Simulation summary

At the DD-PBE0 on HSE06 geometries level, interstitial Ni in baddeleyite-type hafnia (charge -1, spin 1/2, about C1 symmetry, nucleus: Hf with 7 O at 2.10 to 2.26 Å and 1 Ni at 2.71 Å, 2.71 Å from the atom with the most spin) (remark: hardly checked against measurements for such a metal; this charge is never the stable one; the orbital term is left out, and may be large; the isotropic part lacks core polarization) shows an isotropic ¹⁷⁷Hf hyperfine coupling a of -9.12 MHz and an axial ¹⁷⁷Hf hyperfine coupling b (A∥ = a + 2b) of 0.59 MHz.